Simulation summary

When the thermal ALD cycle CoCl2 → purge → SiH2I2 → purge for CoSi2 on the Si-terminated (111) surface of CoSi2 (doses: 10 Pa for 2 s then 100 Pa for 10 s, with 5 s purges) is calculated with a mean-field microkinetic model on RPBE//rev-vdW-DF2 (worse than guessing on published processes) (remark: this model missed its lab check; growth from the precursor alone may be false; some by-products' volatility is assumed; saturation is unsure, as dense layers rebuild the surface; no growth of CoSi2; that may be false, as this functional puts deposition too far uphill; not yet steady), the net areal density of Co atoms added per cycle at 100 °C is 0.00 atoms/nm² and the net areal density of Si atoms added per cycle at 100 °C is 0.00 atoms/nm².
When three-step thermal CoSi ALD (Co(iPr-dad)2 → SiHCl3 → H2) on the (100) face of CoSi terminated by both Co and Si (doses: 10 Pa for 2 s then 100 Pa for 10 s then 100 Pa for 10 s, with 5 s purges, iPr-dad: 1,4-diisopropyl-1,4-diazabutadiene) is calculated with a mean-field microkinetic model on RPBE//rev-vdW-DF2 (worse than guessing on published processes) (remark: this model missed its lab check; growth from the precursor alone may be false; the model has no sink for the precursor's carbon, so any that stays limits growth; some by-products' volatility is assumed; etching; that may be false, as this functional puts deposition too far uphill; etching may be this functional's error), the net areal density of Co atoms added per cycle at 400 °C is -2.2 atoms/nm² and the net areal density of Si atoms added per cycle at 400 °C is -2.2 atoms/nm².